| compound | system | method | remark | result |
|---|---|---|---|---|
| pristine W(110) | bis(ethylcyclopentadienyl)ruthenium adsorbed on a full inhibitor layer of acetic acid (bound by AcOH → C2H3O2* + ½ H2; 7.4 per nm²), in-plane cell area 1.48 nm², pressure of the gas 10 Pa | transition-state theory on optB88-vdW//r²SCAN+rVV10 | not checked against measurements; with estimated vibrations | log10 θeq of the intact molecule at 250 °C, neglecting reactions -8.1 |
| amorphous SiO2 with 4.1 OH per nm², carrying the product of O-H* + Mo(C6H6)2 → O-Mo(C6H6)(C6H6·H)* | H2 adsorbed, in-plane cell area 1.45 nm², pressure of the gas 10 Pa | transition-state theory on rev-vdW-DF2//r²SCAN+rVV10 | not checked against measurements; one patch of a glass that a learned potential made; the precursor's own reaction is doubtful; the slab has a lower form | log10 θeq of the intact molecule at 250 °C, neglecting reactions -8.1 |
| amorphous Si3N4 with 4.3 NH2 and 4.3 NH per nm² | HfI4 adsorbed on a full inhibitor layer of acetylacetone (enol) (bound by Hacac + NH2* → C5H7O2* + NH3; 3.4 per nm²), 1.16 nm² cell, gas at 10 Pa | transition-state theory on HSE06-D3(BJ)//r²SCAN+rVV10 | not checked against measurements; one patch of a glass that a learned potential made; the slab has a lower form; with estimated vibrations | log10 θeq of the intact molecule at 250 °C, neglecting reactions -0.3 |
| amorphous HfO2 with 6.7 OH per 100 Å² of surface | H2 adsorbed on a full inhibitor layer of (dimethylamino)trimethylsilane (bound by SiMe3(NMe2) + H* → SiC3H9* + C2H7N; 2.5 per nm²), in-plane cell area 1.19 nm², pressure of the gas 10 Pa | transition-state theory on rev-vdW-DF2//r²SCAN+rVV10 | r2SCAN+rVV10 missed its lab check on layers' densities and losses; one patch of a glass that a learned potential made | log10 θeq of the intact molecule at 250 °C, neglecting reactions -7.8 |
| clean TiN(100) | WCl5 adsorbed on a full inhibitor layer of butanethiol (bound by BuSH → C4H9S* + ½ H2; 5.6 per nm²), less one molecule per cell,, in-plane cell area 1.78 nm², pressure of the gas 10 Pa | transition-state theory on rev-vdW-DF2//r²SCAN+rVV10 | not checked against measurements; its electronic state is in doubt; the reference layer relaxed to a lower form; with estimated vibrations | log10 θeq of the intact molecule at 400 °C, neglecting reactions -8.8 |
| bare Ru(0001) | (1-ethyl-1,4-cyclohexadiene)(ethylbenzene)ruthenium adsorbed on a full inhibitor layer of butylphosphonic acid (bound by BuPO3H2 → PC4H10O3* + ½ H2; 5.7 per nm²), less one molecule per cell,, 1.57 nm² cell, gas at 10 Pa | transition-state theory on r²SCAN+rVV10 | not checked against measurements; the reference layer relaxed to a lower form; with estimated vibrations | log10 θeq of the intact molecule at 250 °C, neglecting reactions -8.5 |
| bare C54-TiSi2(001) slab | tricarbonyl(trimethylenemethane)ruthenium adsorbed on a full inhibitor layer of bis(dimethylamino)dimethylsilane (bound by SiMe2(NMe2)2 → SiC4H12N* + C2H6N*; 1.3 per nm²), less one molecule per cell,, in-plane cell area 1.57 nm², pressure of the gas 10 Pa | transition-state theory on optB88-vdW//r²SCAN+rVV10 | not checked against measurements; the slab has a lower form; with estimated vibrations | log10 θeq of the intact molecule at 250 °C, neglecting reactions 0.0 |
| amorphous Al2O3 with 7.2 OH per nm² | methanethiol adsorbed, 1.11 nm² cell, gas at 10 Pa | transition-state theory on optB88-vdW//r²SCAN+rVV10 | not checked against measurements; one patch of a glass that a learned potential made; the slab has a lower form | log10 θeq of the intact molecule at 250 °C, neglecting reactions -5.2 |
| bare Cu(111) | tetrakis(dimethylamido)hafnium adsorbed on a full inhibitor layer of pyridine (bound by pyridine → C5H4N* + ½ H2; 4.7 per nm²), less one molecule per cell,, 1.48 nm² cell, gas at 10 Pa | transition-state theory on optB88-vdW//r²SCAN+rVV10 | not checked against measurements; with estimated vibrations | log10 θeq of the intact molecule at 250 °C, neglecting reactions -4.8 |
| bare Mo(110) | MoO2Cl2 adsorbed on a full inhibitor layer of hexafluoroacetylacetone (enol) (bound by Hhfac → C5HO2F6* + ½ H2; 2.6 per nm²), 1.54 nm² cell, gas at 10 Pa | transition-state theory on r²SCAN+rVV10 | not checked against measurements; it binds more strongly between the inhibitors; with estimated vibrations | log10 θeq of the intact molecule at 400 °C, neglecting reactions -10.1 |